Computed values

At the PET-OMAD-S (machine-learned potential) level, Co3ZrB2 [P6/mmm, No. 191] (+2% uniaxial strain along [11-20], other dimensions held) (remark: without LO-TO splitting) shows a top optical phonon of 639 cm-1.
According to HSE06@PBE, tin carbide [P63mc, No. 186] (-2.4% uniaxial strain along [1-100]) has a calculated smallest direct gap of 1.632 eV.